Computed values

crystal  symmetry  functional  result
Li<sub>3</sub>Y<sub>2</sub>PuS<sub>6</sub>  C2/m  r²SCAN  magnetic moment 0.42 μB/atom
Ba<sub>2</sub>ZnBi<sub>2</sub>  Cmc2<sub>1</sub>  r²SCAN+rVV10  electrons per atom (filled shells, Bi 6p) 4.7; band centre from the valence band top (filled shells, Bi 6p) -1.60 eV
Rh2PdZn4  I4/mmm  r²SCAN  plasma frequency 4.26 eV; rms Fermi velocity 8.30 ×10⁵ m/s; resistivity times mean free path 22.8 ×10⁻¹⁶ Ω m²; lowest plasma frequency 3.64 eV; highest plasma frequency 4.53 eV; resistivity times mean free path along best axis 20.4 ×10⁻¹⁶ Ω m²
Hf<sub>4</sub>PdZn  Cmmm  r²SCAN  wavelength (dip in reflectance) 520 nm; reflectance (dip in reflectance) 51 %